Calculated properties

Q: What does TM give for a substitutional Sb impurity at the As site (SbAs) in Sc4AsSe3 (space group #139) (site fraction 1/4)?
A: The density of states within about 0.4 eV of the Fermi level is 0.523 states/eV per atom.

Task: estimate the DFT-LDA result for ZrPtNiPd3 (space group #160).
Answer: energy of formation -0.47 eV per atom

Q: What does DSH give for Ga substituting for Zn in CdZnI4 (space group P-4m2) (1 in 4)?
A: The calculated widest gap near the Fermi level is 1.729 eV and the calculated gap between filled and empty levels is 0.000 eV.

Q: What does r2SCAN+SOC give for a neutral Pd vacancy (VPd) in Ir2PdSi2 (space group #127) (pure-element reservoirs, 40-atom supercell) (remark: doubtful: it includes the strain energy of another functional's geometry)?
A: The defect formation energy is 0.61 eV.

Task: estimate the GGA-PBEsol result for CuAg3Sn2S4Se2 (space group #1).
Answer: energy of formation -0.25 eV per atom

Q: What does HSE give for TiNb7 (100) (space group #139) (thickness t = 11.5 Å)?
A: The density of states within about 0.2 eV of the Fermi level is 1.107 states/eV per atom.

Task: estimate the TASK result for BaIr2 (001) (space group #212) (thickness t = 10.0 Å).
Answer: work function 2.85 eV

Task: estimate the DFT-LDA result for Mg2Cr2O7 (110) (space group #12) (thickness t = 9.9 Å).
Answer: largest spin moment on one atom 1.723 μB

Q: What does v2-sregTM give for BaPd2GaSb (100) (space group #129) (thickness t = 6.9 Å)?
A: The work function is 3.48 eV.

Q: What does HSE give for Sc2PdAg (110) (space group #225) (thickness t = 9.4 Å)?
A: The density of states within about 0.2 eV of the Fermi level is 0.664 states/eV per atom.

Q: What does HSE give for a neutral In vacancy (VIn) (next to 2 As and 2 P) in In5P2AsSb2 (space group #8) (pure-element reservoirs, 30-atom supercell) (remark: doubtful)?
A: The defect formation energy is 4.56 eV.

Task: estimate the r²SCAN result for a substitutional vanadium impurity at the Mo site in molybdenum dinitride (MoN2) (space group #187) (site fraction 1/12).
Answer: lattice constant a 2.897 Å, lattice constant c 3.867 Å, mean distance from the doped site to its 6 nearest neighbours 2.039 Å and change in volume per atom -0.881 %

Task: estimate the r²SCAN result for the (010) surface of SrBiO2Br (space group P21/m) (6.4 Å film) (remark: doubtful: the cell's symmetry or starting geometry may have kept it from a lower structure).
Answer: electron affinity 1.81 eV

Q: What does r²SCAN give for a substitutional Na impurity at the Sr site (NaSr) in Sr2PdGa10 (space group #139) (site fraction 1/4)?
A: The lattice constant a is 4.361 Å, the lattice constant c is 27.04 Å, the mean distance from the doped site to its 16 nearest neighbours is 3.384 Å and the change in volume per atom is -0.854 %.

Task: estimate the HISS result for a sheet of BSe (space group R3m) (1 layer) (remark: doubtful).
Answer: mean electron mass 0.42 electron masses

Q: What does HISS give for the (110) surface of TiTa2Se4 (space group C2/m) (13.1 Å film) (remark: doubtful: it includes the strain energy of another functional's geometry)?
A: The surface energy is 0.80 J/m².